DFT results

At the r2SCAN meta-GGA level, CMn3Sn (space group Pm-3m) shows a cell volume per atom of 13.7 Å3/atom.

At the r2SCAN+rVV10 level, Po6ScZr2 (space group P-31m) shows a cell volume per atom of 33.1 Å3/atom.

At the r2SCAN+rVV10 level, Ba2LiScSi2 (space group P-4m2) shows a cell volume per atom of 27.8 Å3/atom.

According to r2SCAN meta-GGA, LuYO2S (space group P3m1) has a cell volume per atom of 15.9 Å3/atom.